Calculated properties

monoclinic Al₂Au₂SeS₃ (C2, monoclinic)
functional: r²SCAN with spin–orbit coupling
valence spin splitting: 29 meV
valence spin splitting coefficient α: 0.57 eV Å
conduction spin splitting: 72 meV

orthorhombic Zn₆Sc₅Ca (Immm, orthorhombic)
functional: r²SCAN
resistivity times mean free path along worst axis: 24.0 ×10⁻¹⁶ Ω m²